With r2SCAN with semicore states, we obtain for an O atom (bonded to 1 Ga and 2 Zn at 1.81 to 1.95 Å) in amorphous InGaZnO4 of low density (5.24 g/cm³) (defect-free, quenched sample 5) (remark: such values missed their lab check; a learned potential made the glass; the sign means little, as η is near 1) a quadrupole coupling C_Q of ¹⁷O of 4.06 MHz.